Crystal	Symmetry	Case	Method	Remark	Result
initially bare α-Al2O3(0001), after replacing 2.9 O per nm² by 2 Cl each	-	reaction O(surface) + 2 HCl(g) → 2 Cl(surface) + H2O(g), 1.37 nm² cell	RPBE//r²SCAN+rVV10	not checked against measurements; a rebuilt layer, which a real surface needn't reach	integral reaction energy at this coverage, averaged from zero coverage -1.64 eV; coverage-averaged reaction energy, 0.7 nm⁻² → this coverage -1.52 eV
cubic MgO	Fm$\bar{3}$m	pair made of nitrogen substituting for oxygen and titanium substituting for magnesium, charge +2, spin 1/2, about C2v symmetry, nucleus: O with 6 Mg at 2.09 to 2.16 Å, 2.91 Å from the atom with the most spin, mean of 2 alike	r²SCAN on HSE06 geometries	in a test radical the isotropic part was over 25% off the all-electron value	isotropic ¹⁷O hyperfine constant A$_{iso}$ -13.2 MHz; axial component of the ¹⁷O hyperfine tensor, (A∥ − A$_{iso}$)/2 -10.9 MHz
Ti diffusion along the Σ13 (31-40)[0001] symmetric tilt grain boundary in hcp Ru	-	-	RPBE	the same calculation in r2SCAN missed its lab check	E$_m$ of the Ti–vacancy complex on Ru sites, ∥ [0001] 1.57 eV; E$_m$ of the Ti–vacancy complex on Ru sites, ∥ [5$\bar{7}$20] 1.70 eV; E$_m$ of the Ti interstitial/interstitialcy along [0001] 1.03 eV
reactant complex of the gas-phase protolysis W((CH3)3CN)2(N(CH3)2)2 + CH3OH → W((CH3)3CN)2(N(CH3)2)(CH3O) + HN(CH3)2	-	calculated as a singlet	ωB97X-D3(BJ)	-	H–N distance (bond formed in the reaction) 2.04 Å; Mayer bond index of the H-N bond that the reaction creates 0.04
amorphous HfO$_2$ with a surface OH density of 6.7 nm⁻²	-	surface O atom (bonded to H and Hf, and to Si of the adsorbate; 0.1 Å below the adsorbate-free surface's top heavy atom; one of 2 alike) beside intact adsorbed SiBr4, adsorption density 0.84 nm⁻²	r²SCAN on r²SCAN+rVV10 geometries	one small patch, and a learned potential made the glass; at best metastable, as a reacted form is lower	ground-state QTAIM charge of O -1.43 e; q$_{Bader}$(O) with the core hole (hole charge included) -0.89 e; max–min spread in initial-state O 1s chemical shifts among like atoms 0.15 eV
O interstitial in amorphous In-Ga-Zn-O (In:Ga:Zn = 1:1:4)	-	where, in charge state 0, a peroxide bond joins an O lying 2.00 Å from Zn and 2.20 Å from In to an O lying 1.97 and 1.99 Å from two Zn atoms	DFT-r2SCAN	a learned potential made the glass; not checked against measurements, and a related check on crystals missed; one site in one model; includes a lasting rearrangement of the glass	(2-/0) defect level above the top of the valence band 0.46 eV
β-Si$_3$N$_4$(0001) with OH and NH coverages of 6.0 and 6.0 nm⁻²	-	one impact of a neutral 50 eV Ar atom, along the surface normal, aiming point 0.1 Å from the uppermost Si atom, trajectory missing O 1.2 Å above the top by 0.96 Å and H 1.1 Å above the top by 1.84 Å, 0 K slab, depth d > 0 below the host's highest atom, d < 0 above it	r²SCAN molecular dynamics	one trajectory, not a mean	projectile depth at 39.1 fs -0.94 Å; projectile depth at 73.5 fs -1.93 Å; projectile depth at 89.3 fs -2.54 Å; projectile depth at 104.4 fs -3.15 Å; projectile depth at 134.1 fs -4.36 Å
the reaction Ru(Me-amd)2(CO)* → Ru(Me-amd)2* + CO* on Al/Ru-terminated RuAl(110)	-	Me-amd: N,N'-dimethylacetamidinate	RPBE//rev-vdW-DF2	this method puts whole depositions too far uphill	Δ$_r$E for separately adsorbed species -1.15 eV